First-principles data

Ge10Si3C3 (P3m1, #156) | r2SCAN meta-GGA | DOS within ~0.4 eV of EF: 0.130 states/eV per atom
HfZr2C3 (P-3m1, #164), (10-10) surface plane, 11.4 Å slab | TM | electron work function: 3.60 eV
BaMnRhP2 (I-4m2, #119), (100) surface plane, 5.9 Å slab | SOGGA | magnetic moment: 0.43 Bohr magnetons per atom
Y2VIr3 (R-3m), neutral Ir-on-V antisite, 24-atom cell, from the pure elements | HSE06 hybrid DFT (remark: doubtful: it includes the strain energy of another functional's geometry) | E_form: 0.85 eV
CaY2In9 (P4/mmm), neutral In vacancy (site 2 of 4), 24-atom cell, from the pure elements | DFT-LDA (remark: doubtful: it includes the strain energy of another functional's geometry) | E_form: 1.41 eV
B3 AlSb, point defect Hg(Al), on 1 of 27 sublattice sites | AM05 (remark: doubtful: it includes the strain energy of another functional's geometry) | ΔE_sub: 0.83 eV
TaTi6Nb5Al12 (I4mm) | DFT (PBEsol) | computed band gap: 0.00 eV
TiSiC2 (P6_3mc, #186), point defect In(Si), on 1 of 8 sublattice sites | optB88-vdW | computed widest DOS gap near the Fermi level EF: 0.851 eV | computed energy of the lowest unoccupied state relative to the highest occupied state: 0.000 eV
2H-Ag, point defect Fe(Ag), on 1 of 36 sublattice sites | DFT (PBEsol) (remark: doubtful) | ΔE_sub: 1.46 eV
Cu3Pt2Ag4 (Fmm2, #42) | DFT (PBEsol) | E_f: 0.03 eV atom⁻¹
alpha-cristobalite SiO2, (001) surface plane, 5.3 Å slab | r2SCAN meta-GGA | CBM depth below vacuum: 4.18 eV; vs observed: SiO2 (amorphous): electron affinity = 0.9 eV (300 K, approximate)
CaHOF (Pmn2_1, #31), (100) surface plane, 8.8 Å slab | DFT-LDA | computed band gap: 3.98 eV
RbKPt2O4 (Amm2, #38), (010) surface plane, 11.8 Å slab | DFT-LDA | DOS within ~0.2 eV of EF: 0.540 states/eV per atom
PuSbTe (P4/nmm, #129), (100) surface plane, 8.5 Å slab | DFT (PBEsol) | DOS within ~0.2 eV of EF: 2.710 states/eV per atom | spin polarization near the Fermi level: 95.11 % | largest on-site spin moment: 5.007 μ_B
1T-NbS2, point defect Pt(Nb), on 1 of 9 sublattice sites | HSE06+D3(BJ) | ΔE_sub: 2.85 eV
MgCd2S3, (10-10)-oriented film, ~10 Å slab cut parallel to {211} of the cubic parent structure, with Hg occupying the outermost Cd sites | mTASK | valence band maximum below the vacuum level: 5.43 eV
VAl4O7 (Cmcm, #63), point defect Ta(V), on 1 of 4 sublattice sites | r2SCAN meta-GGA (remark: doubtful) | total magnetization of the cell: 6 μ_B
AuSn (Pnma, #62), (010) surface plane, 10.7 Å slab | DFT (PBEsol) | average nearest-neighbour interatomic distance: 2.772 Å | film thickness (nucleus to nucleus): 8.742 Å | shortest nearest-neighbor distance: 2.761 Å
Cd4Zn4S5Te3 (P3m1), neutral Zn vacancy (next to 4 Te), 48-atom cell, from the pure elements | MACE-MPA-0 (machine-learned potential) | E_form: 1.41 eV
Mg2Pd2Ga3 (C2/m, #12) | HSE06 hybrid DFT | DOS within ~0.2 eV of EF: 0.226 states/eV per atom
YbPdZn (Pnma), (001) surface, 3.9 Å film | DFT (PBEsol) | γ_surf: 1.18 J m-2
Ti7Al6 (R-3m, #166), point defect V(Al)⁰, 52-atom supercell | DFT-LDA | DOS within ~0.4 eV of EF: 0.909 states/eV per atom
ScRuPb2O6 (P2_1/c, #14), point defect Sc(Pb)⁰, 40-atom supercell | DFT (PBEsol) (remark: not the ground state) | mean outward relaxation of the nearest neighbours around the defect: -0.186 Å | maximum atomic displacement in the host lattice: 0.451 Å
Cu2HfSSe2 (C2/m, #12), (001) surface plane, 13.3 Å slab | r2SCAN meta-GGA | valence band maximum below the vacuum level: 4.57 eV